Simulation summary

Compound  Case  Functional  Remark  Domain wall formation energy (< 0 when stripe domains are lower in energy) [meV/Å]  Wall width (from the steepest gradient between rows) [Å]  Ratio of the peak polar displacement between domain walls to that of the monodomain layer
uncharged 180° domain wall in an NbOI2-type monolayer of NbOI2  at +4% strain along the metal-oxygen chain axis with the other axis held, started between two pairs of chains, two walls per 4 cells  DFT (PBEsol)  not checked against measurements; the wall may be at a saddle, and functionals differ widely  0.61  4.4  1
an uncharged 180° domain wall in an SnS-type monolayer of SnS  at +4% strain along the armchair axis with the other axis held, started on a row with an upper metal, two walls per 10 cells  r2SCAN+rVV10  not checked against measurements; the wall may be at a saddle, and functionals differ widely  83.85  5.1  1.01